How well do first-principles methods describe NpCo2Ge2 (I4/mmm)?

Lattice constant c: calculated: PBEsol 10.04 Å | measured: 9.556 Å (ThCr2Si2 type)